Calculated properties

crystal & symmetry & functional & result \\
\hline
MnPd12Sn3 & P4/mmm & r²SCAN & PDOS(E$_F$) of manganese 3d orbitals per eV per atom of Mn 0.20; PDOS(E$_F$) of palladium 4d orbitals per eV per atom of Pd 0.48; PDOS(E$_F$) of tin 5s orbitals per eV per atom of Sn 0.086; PDOS(E$_F$) of tin 5p orbitals per eV per atom of Sn 0.19 \\
PuP$_2$ClO$_8$ & #12 & r²SCAN & DOS at the Fermi level (SOC included) 0.16 per eV per atom \\